SrPbZr3O8 in Cm | DFT-PBEsol (remark: doubtful) | hole conductivity effective mass (directional harmonic mean): 1.348 m0